## amorphous SiO2 with a methylated surface, used as a model of SiOCH, having 2.8 Si-CH3 and 1.4 OH per square nanometer, reaction O-H* + Ru(EtCp)(dmpd) → O-Ru(EtCp)* + Hdmpd (Ru(EtCp)(dmpd) = (2,4-dimethylpentadienyl)(ethylcyclopentadienyl)ruthenium) at a full inhibitor layer of (dimethylamino)trimethylsilane (bound by SiMe3(NMe2) + H* → SiC3H9* + C2H7N; 0.7 per nm²), 1.45 nm² cell, gas at 10 Pa
transition-state theory on HSE06-D3(BJ)//r2SCAN+rVV10 results
remark: not checked against measurements; one patch of a glass that a learned potential made; the slab may have a lower form; with estimated vibrations
kB T² d ln k_des/dT for the gaseous product at 250 °C: 1.37 eV
log10 k_des (k_des in s⁻¹) for the gaseous product at 250 °C: 6.6